DFT results

Formula & Case & Functional & Remark & Result \\
\hline
Ca-Hf co-doped wurtzite GaN with 12.5% Ca and 12.5% Hf on the cation sites & σ = 0, monodomain, single SQS configuration, Ga36Ca6Hf6N48 & LDA & not checked against measurements & piezoelectric stress constant e33 1.43 C/m2; piezoelectric stress constant e31 -0.51 C/m2; piezoelectric stress constant e15 -0.29 C/m2; effective e31 of a clamped film -1.17 C/m2 \\
the gas-phase dissociative electron attachment e⁻ + Te(CF3)Cl → TeCl + CF3⁻ & - & CCSD(T)//ωB97X-D3(BJ) & not checked against measurements & 0 K thermochemical threshold energy 0.31 eV \\
an isolated pair of neutral B and Zr atoms & lowest electronic state found, head-on collision, by centre-of-mass energy & scalar-relativistic Hartree-Fock & not checked against measurements & r_min at 1000 eV 0.3767 angstrom; r_min at 3000 eV 0.2306 angstrom \\
4H-SiC & substitutional N impurity at the C site, 4H host, defect of charge +1 at the C site having 4 Si atoms between 1.88 and 1.90 Å away & r2SCAN & such values missed their lab check & C 1s binding-energy shift from the defect-free crystal in the initial-state approximation (average of 11 atoms 3.1 Å from the defect center) 0.49 eV \\